DFT results

Calculations on CmIrO4 in P21/c with r²SCAN yield a plasma frequency of 1.03 eV, a rms Fermi velocity of 1.35 ×10⁵ m/s, a resistivity times mean free path of 67.3 ×10⁻¹⁶ Ω m², a lowest plasma frequency of 0.81 eV, a highest plasma frequency of 1.23 eV and a resistivity times mean free path along best axis of 52.1 ×10⁻¹⁶ Ω m².
Calculations on TiNbP2 in P-3m1, trigonal with r²SCAN yield a plasma frequency of 2.88 eV, a rms Fermi velocity of 2.84 ×10⁵ m/s, a resistivity times mean free path of 19.1 ×10⁻¹⁶ Ω m², a lowest plasma frequency of 2.17 eV, a highest plasma frequency of 3.18 eV and a resistivity times mean free path along best axis of 16.0 ×10⁻¹⁶ Ω m².
With r²SCAN, we obtain for ScNiZn11 in C2/m, monoclinic a plasma frequency of 5.04 eV, a rms Fermi velocity of 5.99 ×10⁵ m/s, a resistivity times mean free path of 12.5 ×10⁻¹⁶ Ω m², a lowest plasma frequency of 4.82 eV, a highest plasma frequency of 5.40 eV and a resistivity times mean free path along best axis of 11.5 ×10⁻¹⁶ Ω m².
With r²SCAN, we obtain for Ag14ZnSi in Amm2, orthorhombic a plasma frequency of 5.97 eV, a rms Fermi velocity of 8.77 ×10⁵ m/s, a resistivity times mean free path of 13.4 ×10⁻¹⁶ Ω m², a lowest plasma frequency of 5.62 eV, a highest plasma frequency of 6.16 eV and a resistivity times mean free path along best axis of 12.3 ×10⁻¹⁶ Ω m².
With r²SCAN, we obtain for Ti2RhPdGa2 in P-6m2, hexagonal a plasma frequency of 4.30 eV, a rms Fermi velocity of 4.64 ×10⁵ m/s, a resistivity times mean free path of 12.8 ×10⁻¹⁶ Ω m², a lowest plasma frequency of 3.65 eV, a highest plasma frequency of 5.38 eV and a resistivity times mean free path along best axis of 8.35 ×10⁻¹⁶ Ω m².
With r²SCAN, we obtain for MgRhBi in F-43m, cubic a plasma frequency of 6.25 eV, a rms Fermi velocity of 7.39 ×10⁵ m/s and a resistivity times mean free path of 9.47 ×10⁻¹⁶ Ω m².
Calculations on Ca2PtZn in Amm2, orthorhombic with r²SCAN yield a plasma frequency of 4.28 eV, a rms Fermi velocity of 5.78 ×10⁵ m/s, a resistivity times mean free path of 16.7 ×10⁻¹⁶ Ω m², a lowest plasma frequency of 3.46 eV, a highest plasma frequency of 5.34 eV and a resistivity times mean free path along best axis of 11.9 ×10⁻¹⁶ Ω m².
Calculations on Cr5P3 in P63/mcm, hexagonal with r²SCAN yield a plasma frequency of 2.01 eV, a rms Fermi velocity of 1.66 ×10⁵ m/s, a resistivity times mean free path of 22.9 ×10⁻¹⁶ Ω m², a lowest plasma frequency of 1.74 eV, a highest plasma frequency of 2.46 eV and a resistivity times mean free path along best axis of 16.5 ×10⁻¹⁶ Ω m².